Crystal	Symmetry	System	Functional	Remark	Result
indium gallium oxide (amorphous, 1 In per 1 Ga)	-	In atom (with a share of the trapped electrons; neighbours O at 2.07, 2.09, 2.18 and 2.40 Å; nearest metal In at 2.66 Å; 2.68 Å from the defect) at interstitial H (charge -1; as a hydroxyl; nearest metals Ga at 2.3 Å, Ga at 2.6 Å, In at 2.6 Å, Ga at 2.6 Å and In at 2.7 Å)	r²SCAN	not checked against measurements; a learned potential made the glass; metals trap two of the electrons, and in HSE06 such forms are almost never as stable as charge +1; includes a lasting rearrangement of the glass; without the cell's charged background, about 0.2 eV higher per unit of positive charge; with the core hole its sign may differ	initial-state contribution to the In 1s binding energy shift from the average over In atoms in the defect-free film -0.02 eV; initial-state ΔBE(In 1s) vs. the same atom without the defect 0.00 eV
Ta4N5	I4/m	Au on N's site, the lowest of the inequivalent sites, rich limits set by the pure elements or spontaneous vacancies, ignoring other compounds	r²SCAN	not checked against measurements	defect formation energy of dissolved Au, Ta-rich chemical potentials, bulk Au reference 3.08 eV; defect formation energy of dissolved Au, N-rich chemical potentials, bulk Au reference 4.64 eV
Ir in place of one Co atom 0.9 Å below the Co/Si-terminated CoSi(100) surface	-	-	RPBE on rescaled rev-vdW-DF2 geometries	the same calculation in rev-vdW-DF2 missed its lab check on pure metals	ΔE_seg (this site minus the equivalent site at 4.3 Å depth) -0.49 eV
MgZn7Se8	F-43m, No. 216	Mn dopant on a Zn site, ordered compound, not a random alloy, Wyckoff site 4b, 4 × Se at d_avg = 2.47 Å	HSE06	this method missed its lab check	single stable charge state of the dopant 0.00 e
bare La2O3(0001) in its hexagonal polymorph	-	ordered monolayer of C6H6O (R-OH → RO* + H*, R = phenyl, H* on a surface anion), molecules packed at 4.99 per nm², 2 to a cell	r²SCAN+rVV10 on rev-vdW-DF2 geometries	this kind of calculation missed its lab check; such changes were mostly too negative; includes a rearrangement of the surface	Φ_coated − Φ_uncoated (step in E_vac at zero band bending) -0.18 eV
gas-phase dissociative electron attachment e⁻ + Cu(acac)(PMe3) → Cu(PMe3) + acac⁻	-	acac: acetylacetonato	r²SCAN-D4//ωB97X-D3(BJ)	not checked against measurements	thermodynamic energy threshold E_thr at 0 K 1.70 eV
non-crystalline In–Ga–Zn oxide with [In]:[Ga]:[Zn] = 1:3:6	-	O atom (bonded to 1 Ga and 2 Zn at 1.83 to 1.93 Å), defect-free, melt-quenched sample 7	r²SCAN	such values missed their lab check; a learned potential made the glass	¹⁷O quadrupolar coupling constant C_Q 4.00 MHz; asymmetry ηQ of the quadrupole coupling tensor 0.46
Mg3CdTe4	P-43m	Si on Cd's site, an ordered alloy	r²SCAN+rVV10	-	number of unpaired electrons (q = +2) 0.0; number of unpaired electrons (q = +1) 1; number of unpaired electrons (q = 0) 0.0; number of unpaired electrons (q = -1) 1; Si site-projected magnetic moment inside the PAW augmentation sphere, defect charge +1 0.17 Bohr magnetons; Si site-projected magnetic moment inside the PAW augmentation sphere, defect charge -1 0.22 Bohr magnetons
amorphous Ga-Zn oxide (Ga:Zn = 1:1)	-	O atom (bonded to 1 Ga and 2 Zn at 1.84 to 1.88 Å), defect-free, quenched sample 3	HSE06 on r²SCAN geometries	such values missed their lab check; a learned potential made the glass	¹⁷O quadrupolar coupling constant C_Q 5.14 MHz
gas-phase ligand exchange MoOCl3 + Al(N(CH3)2)3 → MoO(N(CH3)2)Cl2 + Al(N(CH3)2)2Cl	-	-	PBE0-D3(BJ)//ωB97X-D3(BJ)	not checked against measurements	298 K reaction enthalpy -88.4 kJ/mol
Ge(111), with one F on each top Ge atom	-	etch step (*Ge)2GeF2 + Br(g) → (*Ge)GeBrF2 + *Ge• (Br• breaking the Ge-Ge back bond; once the site has reacted with 1 F2), 1.25 nm² cell	HSE06-D3(BJ)//r²SCAN+rVV10 with a ωB97M-V cluster correction	not checked against measurements; an adsorbed atom starts beneath the surface; its electronic state is in doubt; without the halogen atom's spin-orbit coupling	energy of the product relative to the separated reactants -1.38 eV
non-crystalline In2O3	-	O atom (bonded to 4 In; 3.21 Å from the defect) at an O vacancy holding one H (charge +1; as H on metal; the missing O was bonded to 4 In; nearest metals In at 2.3 Å, In at 2.4 Å, In at 2.5 Å, In at 2.6 Å and In at 3.5 Å)	LAK on r²SCAN geometries	such values missed their lab check; a learned potential made the glass	¹⁷O quadrupolar coupling constant C_Q 2.07 MHz
the aqueous equilibrium [Au(C3H3O4)(OH)(H2O)2]⁺ ⇌ [Au(C3H2O4)(OH)(H2O)] + H2O + H⁺	-	ligand, in any protonation state: malonate	r²SCAN-D4/SMD//B3LYP-D4 with no outer waters and a literature proton hydration energy	the same calculation in ωB97M-V/SMD missed its lab check; the method's mean absolute error on like measurements is 4.0 log units	negative base-10 logarithm of the acid dissociation constant at 25 °C -7.9
non-crystalline In–Ga–Zn oxide with [In]:[Ga]:[Zn] = 10:1:1	-	In atom (bonded to 6 O; 3.86 Å from the defect) at interstitial H (charge +1; as a hydroxyl; nearest metals Zn at 2.5 Å, In at 2.8 Å, In at 2.9 Å, In at 2.9 Å and In at 3.0 Å)	r²SCAN	such values missed their lab check, which had only other elements; a learned potential made the glass	¹¹⁵In NQCC (C_Q) -260 MHz; asymmetry ηQ of the quadrupole coupling tensor 0.76
MgZnSe2	P-4m2, No. 115	P dopant on a Zn site, ordered alloy	r²SCAN+rVV10	-	P site-projected magnetic moment inside the PAW augmentation sphere, defect charge +2 0.13 Bohr magnetons; P site-projected magnetic moment inside the PAW augmentation sphere, defect charge 0 0.29 Bohr magnetons; P site-projected magnetic moment inside the PAW augmentation sphere, defect charge -2 0.32 Bohr magnetons
Si	-	Bi–vacancy pair (E center) (Bi_Si–V_Si), charge -1, spin 1, about C3v symmetry, nucleus: Si with 4 Si at 2.36 to 2.37 Å, 3.92 Å from the atom with the most spin, mean of 6 alike	r²SCAN on HSE06 geometries	the isotropic part lacks core polarization	isotropic hyperfine constant a(²⁹Si) -10.6 MHz; ²⁹Si anisotropic hyperfine parameter b (with A∥ = a + 2b) -1.95 MHz
additional Cl atom in a-Ta75Si25	-	no ZPVE, mean of per-cell values	RPBE on rescaled r²SCAN geometries	not checked against measurements; a most stable site has a host atom moved to another place, and a lower one may have been missed; the glass itself settled at a site, which makes this unsure; for H in metallic glasses such barriers are mostly above the measured ones; a learned potential made the glass	energy barrier to diffusion E_diff 2.18 eV
zincblende Al0.67Sc0.33N with 8.33% of the anion sites occupied by As	-	zero stress, one Al32Sc16N44As4 special quasirandom structure (SQS)	r²SCAN+rVV10	-	effective coordination number of Al 3.6; average bond length lav of Al 1.914 angstrom; effective coordination number of Sc 3.9; average bond length lav of Sc 2.100 angstrom; effective coordination number of N 3.7; average bond length lav of N 1.955 angstrom
Si2N2O	Cmc21, No. 36	C–P complex (C_N–P_Si), charge +1, spin 1/2, about C1 symmetry, nucleus: Si with 1 O at 1.69 Å and 3 N at 1.71 Å, 4.29 Å from the atom with the most spin	r²SCAN on HSE06 geometries	-	net spin within the atom's Voronoi cell 0.002 electrons
Mg_5 on monolayer h-BN	-	not reacted with the substrate	r²SCAN+rVV10	this method missed its lab check; a larger cell may hold a lower, longer shape	heaped or upright form energy, taken relative to the flat-lying form -0.60 eV
N diffusion along the Σ7 (321)[-111] symmetric tilt grain boundary in fcc Ir	-	-	RPBE	the same calculation in r2SCAN missed its lab check	Q = E_f + Em along [-111] (E_f = 0 if no defect must form) 0.90 eV; Q = E_f + Em along [1-45] (E_f = 0 if no defect must form) 1.11 eV; change in diffusion activation energy from bulk to boundary (direction of lowest activation energy) -1.10 eV; effective boundary activation energy with segregation, Qgb + E_seg, minus the bulk activation energy (lowest-Q direction) -2.10 eV
SiH2CH3 on the (111) surface of platinum	-	-	rev-vdW-DF2	this method missed its lab check	ΔEf (vs. CH4(g), SiH4(g), H2(g)) -1.14 eV
N2O* → NO* + N* on Rh(111) precovered with 9.9 CO/nm²	-	in-plane cell area 1.01 nm²	r²SCAN+rVV10//rev-vdW-DF2	not checked against measurements; the slab's lower magnetic state isn't used	reaction energy relative to isolated adsorbed species, without coadsorbate interactions -0.85 eV
unsupported 6-cation-layer (010) slab cleaved from ferroelectric o-ZrO2 (Pca21)	-	polarization along c, NH3 adsorbed on both sides, 2 per side per 27 Å² surface cell	r²SCAN+rVV10	not checked against measurements	surface stress along the 5.08 Å cell edge (tensile positive) -1.44 N/m; surface stress component perpendicular to the 5.08 Å axis (positive in tension) -0.18 N/m